compound & symmetry & functional & unscreened plasma energy of free electrons [eV] & least unscreened plasma energy over polarisations [eV] & lowest plasmon [eV] & plasmonic quality −ε1/ε2 at 633 nm & sunlight absorbed by an opaque piece [%] & daylight through a 10 nm film [%] \\
\hline
Ga$_{2}$Zn$_{2}$La & No. 139 & r²SCAN & 5.55 & 4.65 & 13.27 & 0.17 & 38 & 20 \\